Computed values

Formula & Symmetry & System & Functional & Remark & Result \\
\hline
the gas-phase dissociative electron attachment e⁻ + Mg(O2CH) → Mg + O2CH⁻ & - & - & PBE0-D3(BJ)//ωB97X-D3(BJ) & not checked against measurements & reaction threshold energy from thermochemistry at 0 K 0.29 eV \\
rutile TiO2 with 1 Zr for Ti in 8 formula units & - & (110) film at +2% biaxial strain, space group Cm, the ideal rutile cell's axes a ≤ b & PBEsol on r²SCAN+rVV10 geometries & this method missed its lab check; for one orientation of the dopants; its symmetry isn't settled & clamped-ion permittivity ε∞,a 6.52; high-frequency dielectric constant along b 6.52; ε∞ along c 7.86 \\
surface reaction CCHCCHCO_ads → CHCCHC_ads + CO_ads over Ru(0001) & - & - & r²SCAN+rVV10//rev-vdW-DF2 & not checked against measurements & reaction energy with each species adsorbed separately -0.45 eV \\
gas-phase reaction IrCp(CO)2 → Ir(CO)2 + Cp & - & - & PBE0-D3(BJ) & - & r_min(Ir–C), leaving ligand, reactant 2.244 Å; longest Ir-C contact to the leaving ligand before dissociation, in the reactant 2.286 Å; total Wiberg-Mayer bond index to the leaving ligand 1.05; Q_Bader(L), L = leaving ligand, reactant geometry -0.17 e; non-ZPE-corrected dissociation energy to fragments in their unrelaxed geometries 513 kJ mol⁻¹ \\
MoSi2 & - & (1 1 -1) surface, C11b structure, unreconstructed, vicinal to (110), third lowest-energy edge termination in PBEsol at midway chemical potentials, whose least coordinated atom is Mo with 5 neighbours, with 1 fewer Si atom per period than the crystal and its terraces would have & RPBE on rescaled PBEsol geometries & not checked against measurements & work function 3.5 eV \\
gaseous LaCl3(NHMe2)⁻ & - & doublet, anion of: trichloro(dimethylamine)lanthanum & ωB97X-D3(BJ) & - & stockholder (Hirshfeld) charge on La 0.22 e; least positive chlorine partial atomic charge (Hirshfeld) -0.43 e; most positive Cl net atomic charge by Hirshfeld partitioning -0.42 e; Hirshfeld charge on the dimethylamine ligand 0.06 e; net Hirshfeld spin population at the La site 0.90; unpaired spin population on each chlorine from Hirshfeld analysis 0.02 \\
aqueous-phase Si–F bond cleavage by H2O in a Si(SiH3)3–F cluster representing silicon after halogen etching & - & +3 explicit H2O, pure H2O, associative & ωB97M-V/C-PCM//B3LYP-D4 & this method missed its lab check; the change with temperature is unreliable & log10 of the Eyring rate constant per bond (s⁻¹) in pure water at 80 °C -1.8; log10 of the Eyring rate constant per bond (s⁻¹) in pure water at 160 °C -0.8 \\
substitutional N at the O site in a-InGaZnO with In:Ga:Zn = 2:1:3 & - & at an O site originally bonded to In at 2.05 Å, Zn at 2.16 Å, In at 2.28 Å, In at 2.29 Å, Fermi level at the conduction band minimum, against ½N2 and ½O2 & HISS & a learned potential made the glass; not checked against measurements, and a related check on crystals missed; a single hole may be bound too weakly; one site in one model & formation energy of the defect in the 0 charge state 4.93 eV \\
cubic gallium phosphide & - & P antisite on the Ga site, charge 0, atom: P with 3 Ga at 2.32 Å, 2.2 Å from the defect & PBEsol ΔSCF on r²SCAN geometries & such values missed their lab check, which had only other elements & P 2p binding energy shift with respect to the pristine bulk -0.77 eV \\
interstitial H in amorphous In-Ga-Zn-O with an In:Ga:Zn atomic ratio of 1:1:2 & - & charge state -1, H bonded to Ga (1.56 Å) and Zn (1.93 Å), closest O 2.23 Å away from H & r2SCAN meta-GGA & a learned potential made the glass; this method's wavenumbers just missed their lab check & highest harmonic wavenumber of H 1903 1/cm; net Bader charge of H -0.42 e \\
hexagonal YPtP & P-6m2, hexagonal & - & r²SCAN + Boltzmann transport with electron-phonon scattering & this method missed its lab check & electrical resistivity due to phonon scattering at 295 K, current along a 29.0 micro-ohm cm; electron-phonon resistivity at 295 K along [001] 24.0 micro-ohm cm; phonon-limited electrical resistivity at 295 K from the direction-averaged conductivity 27.1 micro-ohm cm; phonon-limited electron mean free path at 295 K, calculated as ρλ divided by the phonon-limited resistivity 6.54 nm \\
antipolar orthorhombic (Pbca) ZrO2 with Sb on 18.8% of the cation sites and compensating vacancies on 4.69% of the O sites & - & stress-free, one quasi-random Zr26Sb6O61 cell & r²SCAN+rVV10 & a more distorted form of the stress-free antipolar phase is lower & effective coordination number of antimony 4.3; mean bond length around Sb 2.129 Å; effective coordination number of zirconium 6.6; mean bond length around Zr 2.146 Å; effective coordination number of oxygen 3.3; mean bond length around O 2.143 Å \\